DFT results

Cu7AuAg4Sn4 in P-43m was studied in r2SCAN+rVV10 (remark: doubtful: it includes the strain energy of another functional's geometry), where its energy of mixing from Cu2AgSn and Au2AgSn in the Fm-3m structure equals 13.16 meV/atom.